Compound & Space group & Functional & Remark & E$_f$ [eV per atom] \\
\hline
Mg5Zr4 & I4/mmm & HSE & doubtful: it includes the strain energy of another functional's geometry & 0.01 \\
WReS$_3$Se & No. 8 & HSE06+D3(BJ) & doubtful: it includes the strain energy of another functional's geometry & -0.61 \\